DFT results

formula & system & method & height of the nitrogen atom over the uppermost atoms of the pristine surface [Å] & d_min(N–Ni) [Å] & distance between N and its nearest N neighbour in the adsorbed layer [Å] & Bader charge on N [e] & shift in the total slab moment [μB] \\
\hline
first-order saddle point for N diffusion into the ferromagnetic Ni(111) surface & the least strongly bound of 4.2 N/nm² adsorbed atoms (2 per cell), the others staying on the surface, on the path between its preferred site in the top 2.15 Å and its preferred site 2.15 to 4.3 Å below the surface & rev-vdW-DF2 & -2.12 & 1.69 & 4.31 & -0.84 & -4.9 \\